Simulation summary

one oxygen atom on suspended defect-free monolayer 1H-WSe2 was studied in r2SCAN+rVV10 (remark: r2SCAN+rVV10 missed the one such barrier measured; the highest hop lies on one face, not in the crossing), where its TS energy for crossing the sheet (free-atom reference) equals -0.75 eV and its energy of the penetration transition state referenced to ½ O2 equals 2.05 eV.
the reaction Si3H8* → SiH3SiH2* + SiH3* on Si-terminated tetragonal MoSi2(112) precovered with 6.5 Br per nm² (1.24 nm² cell) was studied in harmonic transition-state theory on optB88-vdW//rev-vdW-DF2 (remark: the same calculation in rev-vdW-DF2 missed its lab check on clean surfaces' barriers; the surface itself rearranges; the layer rearranges into a higher form than its reference, and a lower one may exist; the layer has a lower arrangement that the search missed; the barrier may be too high, as the path starts above the reactants' lowest state), where its log10(k_rev/s⁻¹) at 300 °C, per site at unit coverages equals -3.5.